ZnGaAlGeN4 [I-4, No. 82] / HSE06 / calculated band gap 3.69 eV
Ti8Ge15RuO48 [P1, No. 1] / HSE06 / calculated band gap 2.50 eV
ZnBeO2 [Pmc21, No. 26] / DD-RSH-CAM with spin-orbit coupling / calculated band gap 6.13 eV
CaIn2O4 [Fd-3m, No. 227] / HSE06 / calculated band gap 3.57 eV [lab value: CaIn2O4 (Pnma): band gap 3.2 eV (powder, approximate, RuO2-loaded photocatalyst)]